{"formula": "a Ga vacancy near the interface of SiO2 on the polar faces of GaN", "case": "5.9 Å into the GaN from interface 1, the Ga face, (0001), of GaN against SiO2, at a site bonded to 4 N, Fermi level at the VBM of GaN, against α-Ga", "xc": "HISS", "remark": "one site in one model; the defect moves or rebonds away from this site; a hybrid's energy for a metal is a doubtful reference; not checked against measurements", "defect formation energy in charge state +2 [eV]": 6.35}
{"formula": "amorphous In-Ga oxide (In:Ga = 1:2)", "case": "O atom (bonded to 2 Ga; to 1 In and 2 Ga without the defect; 1.43 Å from the defect) at an O vacancy (charge +2; the missing O was bonded to 1 In and 2 Ga; nearest metals In at 2.4 Å, Ga at 2.5 Å, Ga at 2.6 Å, Ga at 2.8 Å and Ga at 3.2 Å)", "xc": "LAK on r²SCAN geometries", "remark": "such values missed their lab check; a learned potential made the glass; includes a lasting rearrangement of the glass", "NQCC C_Q for ¹⁷O [MHz]": -5.77}
{"formula": "a-GaZnO (Ga:Zn = 1:5)", "case": "Ga atom (bonded to 4 O at 1.79 to 1.88 Å) (the lower in coupling of 2 such), melt-quench model no. 5, without defects", "xc": "r²SCAN with semicore states", "remark": "such values missed their lab check; a learned potential made the glass", "⁷¹Ga quadrupolar coupling constant C_Q [MHz]": -14.5}
{"formula": "amorphous InGaZnO₄ slab bearing 6.9 OH per square nanometer of surface", "case": "those unreacted O-H bonds that were held in place (6 per cell) around the step O-H* + Si2Cl6 → O-Si(SiCl3)Cl2* + HCl (SiCl3 = trichlorosilyl), cell covering 1.2 square nanometres", "xc": "finite-field PBEsol", "remark": "not checked against measurements; one small patch, and a learned potential made the glass; the product may have lower forms; each bond is taken as a local mode", "integrated molar absorption coefficient summed over their IR stretching bands (after the step, field normal to the surface) [km/mol]": 107}
{"formula": "amorphous In-Zn oxide (In:Zn = 1:2)", "case": "11 non-hydroxyl O atoms (those within 4 Å of the defect) at interstitial H (charge +1; as a hydroxyl; nearest metals Zn at 2.2 Å, Zn at 2.5 Å, In at 2.6 Å, In at 2.6 Å and In at 2.8 Å)", "xc": "r²SCAN", "remark": "not checked against measurements; a learned potential made the glass; without the cell's charged background, about 0.2 eV higher per unit of positive charge", "mean initial-state chemical shift in O 1s binding energy with respect to the same sites in the defect-free host [eV]": 0.14}
{"formula": "the reaction Si3H8* → SiH3SiH2SiH2* + H* on Si-terminated CoSi2(111) precovered with 3.4 acac per nm²", "case": "1.49 nm² cell, acac: acetylacetonate", "xc": "r²SCAN+rVV10//rev-vdW-DF2", "remark": "the same calculation in rev-vdW-DF2 missed its lab check on clean surfaces' barriers; the layer has a lower arrangement that the search missed", "intrinsic activation energy of the surface step, from the adsorbed reactant [eV]": 1.21, "ETS relative to the gas-phase reactant [eV]": 0.87}
{"formula": "β-ZrF4(100) with one added ZrF4 unit", "case": "reaction Zr* + F* + HCOOH(g) → Zr(HCOO)* + HF(g) at the added Zr atom (originally bonded to 6 F), 1.54 nm² cell", "xc": "RPBE//r²SCAN+rVV10", "remark": "not checked against measurements", "reaction energy of ligand uptake [eV]": 0.40}
{"formula": "V_O in a-In-Ga-Zn-O (In:Ga:Zn = 2:1:2)", "case": "average of 3 sites, O surrounded by 2 In + 1 Zn", "xc": "HSE", "remark": "a learned potential made the glass; not checked against measurements", "lowest single-hop vacancy migration barrier, charge +2 [eV]": 0.51}
{"formula": "hydroxylated α-Al2O3(0001), with 15.3 bridging OH per nm²", "case": "reaction O-AlH2(NMe3)* + H2O → O-AlH(OH)(NMe3)* + H2 (co-reactant's ligand exchange; following O-H* + AlH3(NMe3) → O-AlH2(NMe3)* + H2; the grafted Al is bonded to one O and one OH of the surface), 1.37 nm² cell", "xc": "r²SCAN+rVV10", "new Al-O bond length in the product [Å]": 1.85}
{"formula": "H diffusion along the coherent interface of Rh(111) with Ru(0001)", "case": "1:1 surface unit cells, twist angle 0°, in-plane strain in Ru of -0.6% and -0.6%", "xc": "GGA-PBEsol", "remark": "the same calculation in r2SCAN missed its lab check; an idealized interface", "E(substitutional H) − E(most stable H state there) [eV]": 1.60, "relative energy of interstitial H, referenced to the most stable H state there [eV]": 0.00}
{"formula": "zircon-type hafnium silicate", "case": "complex formed by a La-for-Hf substitution and a N-for-O substitution (LaHf–NO), charge state 0, Cs symmetry", "xc": "r²SCAN", "nitrogen–silicon bond distance in the defect center [Å]": 1.762, "net integrated spin magnetization [μB]": 2}
{"formula": "amorphous indium gallium zinc oxide with an atomic ratio of In:Ga:Zn = 1:3:2", "case": "O atom (bonded to 3 Ga and 1 Zn; to 2 Ga and 1 Zn without the defect; 3.31 Å from the defect) at an O vacancy (charge 0; the missing O was bonded to 1 In and 2 Ga; nearest metals Ga at 1.8 Å, In at 1.8 Å, Ga at 2.8 Å, Ga at 3.3 Å and Zn at 3.3 Å)", "xc": "LAK on r²SCAN geometries", "remark": "such values missed their lab check; a learned potential made the glass", "NQCC C_Q for ¹⁷O [MHz]": -3.38}
{"formula": "HZO (HfZrO₄)", "sg": "No. 7", "case": "Zn-for-Hf substitution (ZnHf), μ_tot(q = -1) = 1 μB, μ_tot(q = -2) = 0 μB", "xc": "DD-r²SCAN", "remark": "one charge is never the lowest (negative U); the carrier changes its orbital on the way; such barriers missed their lab check, and real ones can be far lower", "classical barrier to electron trapping by the defect in charge state -1, from configuration-coordinate curves [eV]": 2.35, "non-radiative electron-capture barrier by Marcus theory, starting from charge state -1 [eV]": 2.38}
{"formula": "bare C54-TiSi2(001)", "case": "surface Ti atom (bonded to 8 Si, and to S of the adsorbate; level with the adsorbate-free surface's top heavy atom) beside reacted SO2 (split into 2 × O (on Si and Ti) and S (on Si and Ti)), coverage 0.64 per nm²", "xc": "r²SCAN+rVV10", "remark": "the thin slab distorts; the surface is metastable, as it has a lower form; other products may be lower", "min. Ti-Si bond distance [Å]": 2.57, "maximum Ti–Si bond length [Å]": 3.11, "r(Ti_surf–S_ads) [Å]": 2.29}
{"formula": "SrTiO₃ in its perovskite form", "case": "(111) film clamped to the lattice of SrMoO3, space group Cc, pseudocubic axes a ≤ b ≤ c", "xc": "GGA-PBEsol", "remark": "the same calculation in r2SCAN+rVV10 missed its lab check; functionals give different space groups; the cell is polar, so this may be a frozen ferroelectric's response; r2SCAN+rVV10 missed a lab check of how strain shifts anatase's soft mode; omits the quantum motion that keeps real SrTiO3 non-polar", "soft phonon frequency for polarization along c [cm^-1]": 38, "Δε_soft/ε_ion along a": 0.27, "soft-mode fraction of the ionic dielectric tensor component ε_ion,bb": 0.43, "soft-mode fraction of the ionic dielectric constant along c": 0.43}
{"formula": "bare Cu(111)", "case": "surface Cu atom (bonded to H and 9 Cu, and to B of the adsorbate; 0.1 Å above the adsorbate-free surface's top heavy atom) beside the adsorbed product of the step BH3 → BH2* + H*, coverage 1.14 per nm²", "xc": "r²SCAN on r²SCAN+rVV10 geometries", "remark": "the product may have lower forms", "ground-state Bader charge of Cu [e]": 0.09, "final-state partial charge on Cu from Bader analysis, including the charge of the core hole [e]": 0.60}